Ag2GaBO4 (space group I-4), (100) surface, 9.7 Å film by r2SCAN+rVV10 => calculated VBM–CBM gap 1.04 eV
LaPt₂PdSi₂ (space group C2/m, monoclinic), Pt-site Au (Au_Pt), sublattice concentration 1/8 by DFT-HSE06 => near-Fermi-level density of states (DOS, window half-width ≈ 0.4 eV) 0.358 states/eV per atom
Mg₃Y₃CuSi₂ (space group P6̄2m, hexagonal), neutral Cu on the Y site (Cu_Y), vs. pure elements, 27 atoms/cell by DFT-HSE06 (remark: doubtful: it includes the strain energy of another functional's geometry) => energy of formation 2.78 eV
CdHg4S2Se3 (space group Cm) by DFT-HSE06 (remark: doubtful: it includes the strain energy of another functional's geometry) => E_mix (ref. Cd₅S₂Se₃ and Hg₅S₂Se₃, both Cm) -3.947 meV atom⁻¹